We ran DFT (r2SCAN) on Tl2Cu2CrSe4 in C2/m and found that its nearest-neighbour Cu–Se distance is 2.41 Å, its nearest-neighbour Cr–Se distance is 2.59 Å and its nearest-neighbour Tl–Se distance is 3.31 Å. When CePtSnH₂ in P6₃/mmc is calculated with DFT (r2SCAN), the magnetic moment is 0.19 μB/atom.